Calculated properties

Formula & Space group & System & Functional & Remark & Result \\
\hline
Ir₄Mg₂SrSi₄ & I4̄2m & - & HSE & - & density of states within about 0.4 eV of the Fermi level 0.320 states/eV per atom \\
Ru₄MnGe₃ & I4/mmm & - & MACE-MPA-0 (machine-learned potential) & - & volume 13.8 Å³ per atom \\
CoCr & Pm3̄m & - & r²SCAN & doubtful & shear modulus (Hill average) 70.58 GPa; Young's modulus (Hill average) 179.4 GPa; Poisson's ratio (Hill average) 0.271; longitudinal speed of sound in a polycrystal 5.429 km/s; transverse speed of sound in a polycrystal 3.043 km/s; elastic Debye temperature 439.4 K \\
monoclinic aluminum orthoniobate & C2/m & -0.75% strain applied along the [010] axis & WC & doubtful & mean electron effective mass 1.27 electron masses \\